{"compound": "Ag2PbPAs", "space_group": "P4mm", "method": "GGA-PBEsol", "formation energy per atom [eV atom⁻¹]": 0.24}
{"compound": "half-Heusler NiSbSc", "space_group": "F-43m, No. 216", "method": "GGA-PBE", "calculated minimum vertical band gap [eV]": 1.269}
{"compound": "ScAl3C3", "space_group": "P63/mmc", "method": "GGA-PBEsol", "remark": "doubtful: it includes the strain energy of another functional's geometry", "formation energy per atom [eV atom⁻¹]": -0.37}
{"compound": "ordered Hf0.25Ti0.75Ge0.5Si1.5", "space_group": "P2, No. 3", "system": "at 6 GPa", "method": "DFT-LDA", "DOS near E_F (about ±0.4 eV) [states/eV per atom]": 0.351}
{"compound": "ordered Ga0.5Al0.5P0.5Sb0.5", "space_group": "Pmm2, No. 25", "method": "DFT-LDA", "remark": "without LO-TO splitting", "highest optical phonon frequency at Γ [cm-1]": 407}
{"compound": "Li8SeS3", "space_group": "Pm-3m", "method": "GGA-PBE", "effective mass of electrons [m_0]": 0.40}
{"compound": "DyFe6Ga6", "space_group": "Immm, No. 71", "method": "GGA-PBE", "cell volume per atom [A^3/atom]": 14.2}
{"compound": "Bi2O8Sr3", "space_group": "R-3m, No. 166", "method": "WC", "lowest optical-branch frequency at the BZ center (negative for an imaginary mode) [cm-1]": -139.1}